Simulation summary

1. Ca2AgZnF8 (P-1): DFT (r2SCAN) B0 68 GPa
2. LiLaTe (P-6m2): r²SCAN+rVV10 average QTAIM charge of Li 0.83 e, average QTAIM charge of La 0.92 e, average QTAIM charge of Te -1.73 e
3. MgCr2Ge4O12 (C2): r²SCAN+U Nv at 300 K 5.8e+20 cm^-3, energy separation to the next valence band of the same spin 0.10 eV, energy separation between the spin-up and spin-down valence-band maxima 1.10 eV
4. Cu6Au2Al (C2/m): DFT (r2SCAN) optical dielectric constant (real part, 633 nm) -15, ε″(633 nm) 9.5
5. Na5CaBr7 (Cmcm): r²SCAN+rVV10 conduction-band effective mass along a 0.50 m_e, me* along b 1.6 m_e, electron effective mass along the c axis 8.9 m_e
6. Cs9Tl4O3 (I23): DFT (r2SCAN) n(Cs 5p) per atom summed over filled states 5.9, centre of gravity of the occupied Cs 5p states with respect to the Fermi energy -9.79 eV, n(Tl 6s) per atom summed over filled states 1.5, centre of gravity of the occupied Tl 6s states with respect to the Fermi energy -5.79 eV, n(Tl 6p) per atom summed over filled states 2.0, centre of gravity of the occupied Tl 6p states with respect to the Fermi energy -1.67 eV
7. Y2Fe3Al (P63/mmc): DFT (r2SCAN) ΔHf -0.1 eV/atom
8. Na2LiInI6 (R3): r²SCAN+rVV10 minimum In–I interatomic distance 2.92 Å, minimum Li–I interatomic distance 2.94 Å, minimum Na–I interatomic distance 3.12 Å
9. LaYAg2Sn2 (P3m1): DFT (r2SCAN) n(La 5d) per atom summed over filled states 2.2, centre of gravity of the occupied La 5d states with respect to the Fermi energy -2.38 eV, n(La 4f) per atom summed over filled states 0.1, centre of gravity of the occupied La 4f states with respect to the Fermi energy -1.85 eV, n(Y 4d) per atom summed over filled states 2.0, centre of gravity of the occupied Y 4d states with respect to the Fermi energy -2.54 eV
10. Sc4MgPdZn2 (R-3m): DFT (r2SCAN) bare conduction-electron plasma energy Ep 3.81 eV, minimum principal-axis bare plasma energy ħω_p,min 3.56 eV, ħω of the lowest plasmon 12.70 eV, localized surface plasmon resonance quality factor −ε1/ε2 at 633 nm 0.06, solar absorptivity of the opaque material 44 %, T_vis of a 10 nm film 30 %
11. K2TiI4Cl2 (C2/m): r²SCAN+rVV10 average Bader volume per K atom 23.0 Å3, average Bader volume per Ti atom 9.6 Å3, average Bader volume per I atom 47.1 Å3, average Bader volume per Cl atom 31.2 Å3
12. LaRh6Ge3Sb (P-6m2): DFT (r2SCAN) n(Ge 4s) per atom summed over filled states 1.4, centre of gravity of the occupied Ge 4s states with respect to the Fermi energy -9.28 eV, n(Ge 4p) per atom summed over filled states 2.6, centre of gravity of the occupied Ge 4p states with respect to the Fermi energy -3.89 eV, n(Sb 5s) per atom summed over filled states 1.5, centre of gravity of the occupied Sb 5s states with respect to the Fermi energy -10.98 eV
13. La3AsS5Br2 (Cc): r²SCAN+rVV10 n(S 3p) per atom summed over filled states 4.6, VBM-referenced center of mass of the occupied S 3p partial DOS -1.87 eV, n(Br 4p) per atom summed over filled states 5.4, VBM-referenced center of mass of the occupied Br 4p partial DOS -2.26 eV
14. Ni2Pd (Fd-3m): r²SCAN with spin–orbit coupling μ_orb of Ni (spins ∥ a) 0.063 μB, μ_orb of Pd (spins ∥ a) 0.030 μB
15. ordered Sc3.5In1.5N (Cmmm): DFT (r2SCAN) wavelength at the reflectance minimum 520 nm, reflectivity at the dip 46 %
16. RhNb3(PO4)6 (R3): DFT (r2SCAN) volume per atom 14 Å³ per atom